Computed values

- neutral Os atom interacting with a neutral Ir atom in vacuum, different orbitals for different spins, lowest state found: scalar-relativistic r²SCAN net number of unpaired spins (0.45 Å apart) 1, net number of unpaired spins (0.5 Å apart) 3, net number of unpaired spins (0.6 Å apart) 3, net number of unpaired spins (0.7 Å apart) 5, net number of unpaired spins (0.8 Å apart) 5, net number of unpaired spins (0.9 Å apart) 5